Simulation summary

iron nickel antimonide Fe3Ni3Sb4 (P2/m, no. 10) by r2SCAN+rVV10 (remark: the magnetic order is undecided) → largest atomic magnetic moment 2.82 μ_B, μ_0M 0.56 T, absolute spin polarisation at the Fermi level 21 %, E(lowest non-FM order) − E(FM) 0.0 meV per magnetic atom